Calculated properties

According to HSE, the (110) surface of KO (Cmce) (9.6 Å film) has an average nearest-neighbour interatomic distance of 2.037 Å, a distance between the top and bottom atomic planes of the slab of 8.146 Å and a shortest interatomic distance d$_{min}$ of 1.484 Å.